{"compound": "GeSi3", "space_group": "I-42d", "system": "+3% uniaxial strain along [100]", "method": "r2SCAN", "theoretical direct band gap [eV]": 0.671}